When the reaction Li(CO)2* + F* → Li vacancy + LiF(CO)2(g) at a top Li atom (originally bonded to 5 F) on LiF(100) (1.18 nm² cell) is calculated with RPBE//r2SCAN+rVV10 (remark: not checked against measurements; a state may be metastable), the desorption energy of the etching product is 1.04 eV.